Calculated properties

When PbGe2F6 (C2/m) is calculated with PET-MAD-S 1.6 (machine-learned potential), the B_0 is 29 GPa.

We ran DFT (PBEsol) on tetragonal W3Ti2V (P4/mmm) and found that its B_0 is 219 GPa.

When tetragonal AgCrHf (P4/nmm) is calculated with DFT (PBEsol), the B_0 is 146 GPa.

We ran DFT (PBEsol) on trigonal V2Ta2CN (P-3m1) and found that its B_0 is 254 GPa.

When monoclinic Fe6La3Si2Ge (C2/m) is calculated with PET-OMat-S (machine-learned potential), the B_0 is 92 GPa.

We ran DFT (PBEsol) on monoclinic Cu3KRb2Cl6 (C2/m) and found that its B_0 is 10 GPa.

We ran DFT (PBEsol) on tetragonal Al2ZnRhSr (I4mm) and found that its B_0 is 72 GPa.

When orthorhombic Y2GeSi2 (Immm) is calculated with HSE06 hybrid DFT, the B_0 is 83 GPa.

We ran r2SCAN meta-GGA on cubic Zr3HfN (Pm-3m) and found that its B_0 is 142 GPa.

We ran DFT (PBEsol) on cubic Mo4HfSc (F-43m) and found that its B_0 is 192 GPa.

When CaIn2Te4 (I-4) is calculated with DFT (PBEsol), the B_0 is 17 GPa.

When cubic TiSrF6 (Fm-3m) is calculated with DFT (PBEsol), the B_0 is 54 GPa.

We ran SG4 on CsCuC2 (P4/mmm) and found that its B_0 is 29 GPa.

When CaTa2O6 (C2/m) is calculated with PET-OMAD-S (machine-learned potential), the B_0 is 101 GPa.

We ran PET-OMat-S (machine-learned potential) on hexagonal ZnTi6As2 (P-62m) and found that its B_0 is 129 GPa.

We ran DFT (PBEsol) on tetragonal Ni8Re (I4/mmm) and found that its B_0 is 252 GPa.

We ran EAM (force field) on cubic AlNiMoW (F-43m) and found that its B_0 is 144 GPa.

We ran HSE06 hybrid DFT on tetragonal Rh2BaSb2 (I4/mmm) and found that its B_0 is 68 GPa.

When tetragonal ordered W0.5Mo0.5Si1.75Ge0.25 (I4mm) is calculated with PET-OMat-S (machine-learned potential), the B_0 is 203 GPa.

When triclinic In2Si4O11 (P-1) is calculated with HSE06+D3(BJ), the B_0 is 69 GPa.

We ran PET-OMAD-S (machine-learned potential) on orthorhombic OsCuLa2Si6 (Amm2) and found that its B_0 is 107 GPa.

We ran MACE-MPA-0 (machine-learned potential) on orthorhombic ordered Al0.75Ga0.25P0.25Sb0.75 (Amm2) and found that its B_0 is 55 GPa.

We ran DFT-LDA on tetragonal La2AsSe (P4/mmm) and found that its B_0 is 81 GPa.

When monoclinic GaZnAgS3 (Cm) is calculated with PET-OMAD-S (machine-learned potential), the B_0 is 70 GPa.

When cubic AlRb3H6 (Fm-3m) is calculated with DFT (PBEsol), the B_0 is 23 GPa.

We ran DFT (PBEsol) on tetragonal CuPt2Mo4Nb (P-4m2) and found that its B_0 is 263 GPa.

When cubic AlCuIrNb (F-43m) is calculated with HSE06 hybrid DFT, the B_0 is 216 GPa.

We ran DFT (PBEsol) on cubic Au3BaSi (Pm-3m) and found that its B_0 is 75 GPa.

When tetragonal Cu7Ag (P4/mmm) is calculated with SevenNet-l3i5 (machine-learned potential), the B_0 is 136 GPa.

We ran MACE-MPA-0 (machine-learned potential) on HgPt3Al8 (Pm-3m) and found that its B_0 is 102 GPa.

When IrRh5Co4 (Cmmm) is calculated with DFT (PBEsol) (remark: not the ground state), the B_0 is 260 GPa.

When rhombohedral Al4CdAs4Te (R3m) is calculated with DFT (PBEsol), the B_0 is 64 GPa.